{"formula": "wolframite-type nickel molybdate", "case": "-3% biaxial strain in the (001) plane", "xc": "PBEsol+DMFT", "remark": "not the ground state", "largest lasting moment of a d shell in the paramagnet [μB]": 1.810, "largest instantaneous moment of a d shell [μB]": 1.869}
{"formula": "Mn2CoIn", "sg": "F-43m", "case": "-1.5% biaxial strain in the (111) plane", "xc": "PBEsol+DMFT", "remark": "not the ground state", "largest lasting moment of a d shell in the paramagnet [μB]": 3.539, "largest instantaneous moment of a d shell [μB]": 3.700}
{"formula": "tetragonal SrPd2GeP", "sg": "I4mm", "xc": "PBEsol+DMFT", "largest lasting moment of a d shell in the paramagnet [μB]": 0.010, "largest instantaneous moment of a d shell [μB]": 0.704, "mass enhancement of the quasiparticles": 1.016}
{"formula": "Nb2S", "sg": "P4/nmm", "case": "+2% uniaxial strain along [110]", "xc": "PBEsol+DMFT", "largest lasting moment of a d shell in the paramagnet [μB]": 0.085, "largest instantaneous moment of a d shell [μB]": 1.712, "mass enhancement of the quasiparticles": 1.112}
{"formula": "MnNiGa", "sg": "P63/mmc", "xc": "PBEsol+DMFT", "largest lasting moment of a d shell in the paramagnet [μB]": 3.149, "largest instantaneous moment of a d shell [μB]": 3.394}
{"formula": "Nb3Pd", "sg": "Cmmm", "xc": "PBEsol+DMFT", "largest lasting moment of a d shell in the paramagnet [μB]": 0.111, "largest instantaneous moment of a d shell [μB]": 1.751, "mass enhancement of the quasiparticles": 1.110}
{"formula": "ZnLaNi2As2", "sg": "P-3m1", "xc": "PBEsol+DMFT", "largest lasting moment of a d shell in the paramagnet [μB]": 0.068, "largest instantaneous moment of a d shell [μB]": 0.949, "mass enhancement of the quasiparticles": 1.221}
{"formula": "cubic Ta2CrFe", "sg": "Fm-3m", "case": "+1% biaxial strain in the (001) plane", "xc": "PBEsol+DMFT", "largest lasting moment of a d shell in the paramagnet [μB]": 0.261, "largest instantaneous moment of a d shell [μB]": 1.777, "mass enhancement of the quasiparticles": 1.305}
{"formula": "rhombohedral Hf2CrMn3", "sg": "R-3m", "xc": "PBEsol+DMFT", "largest lasting moment of a d shell in the paramagnet [μB]": 1.152, "largest instantaneous moment of a d shell [μB]": 2.388, "mass enhancement of the quasiparticles": 2.201}
{"formula": "LaRuAs2", "sg": "R-3m", "xc": "PBEsol+DMFT", "largest lasting moment of a d shell in the paramagnet [μB]": 0.152, "largest instantaneous moment of a d shell [μB]": 1.450, "mass enhancement of the quasiparticles": 1.118}
{"formula": "cubic Nb3Bi", "sg": "Pm-3n", "xc": "PBEsol+DMFT", "largest lasting moment of a d shell in the paramagnet [μB]": 0.000, "largest instantaneous moment of a d shell [μB]": 1.744, "mass enhancement of the quasiparticles": 1.111}
{"formula": "orthorhombic Sc3TiN4", "sg": "Cmmm", "xc": "PBEsol+DMFT", "largest lasting moment of a d shell in the paramagnet [μB]": 0.091, "largest instantaneous moment of a d shell [μB]": 1.349, "mass enhancement of the quasiparticles": 1.078}
{"formula": "orthorhombic TiPd2", "sg": "Fmmm", "xc": "PBEsol+DMFT", "largest lasting moment of a d shell in the paramagnet [μB]": 0.151, "largest instantaneous moment of a d shell [μB]": 1.589, "mass enhancement of the quasiparticles": 1.147}
{"formula": "WC-type niobium nitride", "sg": "P-6m2", "case": "at 2.5 GPa", "xc": "PBEsol+DMFT", "largest lasting moment of a d shell in the paramagnet [μB]": 0.059, "largest instantaneous moment of a d shell [μB]": 1.567}
{"formula": "orthorhombic TaMoN2", "sg": "Pmma", "xc": "PBEsol+DMFT", "largest lasting moment of a d shell in the paramagnet [μB]": 0.108, "largest instantaneous moment of a d shell [μB]": 1.642, "mass enhancement of the quasiparticles": 1.083}
{"formula": "MnCo2Pd", "sg": "P4mm", "case": "at 9 GPa", "xc": "PBEsol+DMFT", "largest lasting moment of a d shell in the paramagnet [μB]": 3.629, "largest instantaneous moment of a d shell [μB]": 3.773}
{"formula": "orthorhombic RhCu", "sg": "Amm2", "xc": "PBEsol+DMFT", "largest lasting moment of a d shell in the paramagnet [μB]": 0.239, "largest instantaneous moment of a d shell [μB]": 1.258, "mass enhancement of the quasiparticles": 1.242}
{"formula": "CrCuTe4", "sg": "P2/m", "case": "+3% biaxial strain in the (100) plane", "xc": "PBEsol+DMFT", "largest lasting moment of a d shell in the paramagnet [μB]": 3.488, "largest instantaneous moment of a d shell [μB]": 3.689}
{"formula": "cubic Ir3Rh", "sg": "Pm-3m", "xc": "PBEsol+DMFT", "largest lasting moment of a d shell in the paramagnet [μB]": 0.064, "largest instantaneous moment of a d shell [μB]": 1.285, "mass enhancement of the quasiparticles": 1.035}
{"formula": "cubic NbAgNi4", "sg": "F-43m", "xc": "PBEsol+DMFT", "largest lasting moment of a d shell in the paramagnet [μB]": 0.081, "largest instantaneous moment of a d shell [μB]": 1.770, "mass enhancement of the quasiparticles": 1.492}
{"formula": "cubic TiV2", "sg": "Fd-3m", "xc": "PBEsol+DMFT", "largest lasting moment of a d shell in the paramagnet [μB]": 0.427, "largest instantaneous moment of a d shell [μB]": 1.946, "mass enhancement of the quasiparticles": 1.330}
{"formula": "NaBa4CuC2O10", "sg": "I-42m", "xc": "PBEsol+DMFT", "largest lasting moment of a d shell in the paramagnet [μB]": 0.018, "largest instantaneous moment of a d shell [μB]": 0.811}
{"formula": "tetragonal FeNi2Cu", "sg": "P4/mmm", "xc": "PBEsol+DMFT", "largest lasting moment of a d shell in the paramagnet [μB]": 2.236, "largest instantaneous moment of a d shell [μB]": 2.593}
{"formula": "ilmenite-type MnNiO3", "case": "-3% biaxial strain in the (0001) plane, other dimensions held", "xc": "PBEsol+DMFT", "largest lasting moment of a d shell in the paramagnet [μB]": 2.892, "largest instantaneous moment of a d shell [μB]": 3.086}
{"formula": "rhombohedral NaRhSe2", "sg": "R-3m", "xc": "PBEsol+DMFT", "largest lasting moment of a d shell in the paramagnet [μB]": 0.000, "largest instantaneous moment of a d shell [μB]": 1.164}
{"formula": "infinite-layer CaCuO2", "xc": "PBEsol+DMFT", "largest lasting moment of a d shell in the paramagnet [μB]": 0.233, "largest instantaneous moment of a d shell [μB]": 0.793, "mass enhancement of the quasiparticles": 2.072}
{"formula": "FeB-type manganese monoboride", "sg": "Pnma", "case": "+2% biaxial strain in the (100) plane", "xc": "PBEsol+DMFT", "largest lasting moment of a d shell in the paramagnet [μB]": 1.338, "largest instantaneous moment of a d shell [μB]": 2.285, "mass enhancement of the quasiparticles": 3.292}
{"formula": "cubic BaFeO3", "sg": "Pm-3m", "case": "-2.25% biaxial strain in the (001) plane", "xc": "PBEsol+DMFT", "largest lasting moment of a d shell in the paramagnet [μB]": 3.706, "largest instantaneous moment of a d shell [μB]": 3.875}
{"formula": "triclinic CuMg2As2O8", "sg": "P-1", "xc": "PBEsol+DMFT", "largest lasting moment of a d shell in the paramagnet [μB]": 0.861, "largest instantaneous moment of a d shell [μB]": 0.940}
{"formula": "MgTi2Ta", "sg": "Cmmm", "case": "on the lattice of MgSc2Ta", "xc": "PBEsol+DMFT", "largest lasting moment of a d shell in the paramagnet [μB]": 0.254, "largest instantaneous moment of a d shell [μB]": 1.711, "mass enhancement of the quasiparticles": 1.213}
{"formula": "Ag2TiSe3", "sg": "Imm2", "xc": "PBEsol+DMFT", "largest lasting moment of a d shell in the paramagnet [μB]": 0.035, "largest instantaneous moment of a d shell [μB]": 1.500}
{"formula": "tetragonal Ta2CoRu5", "sg": "I4/mmm", "case": "at 3 GPa", "xc": "PBEsol+DMFT", "largest lasting moment of a d shell in the paramagnet [μB]": 0.320, "largest instantaneous moment of a d shell [μB]": 1.539, "mass enhancement of the quasiparticles": 1.272}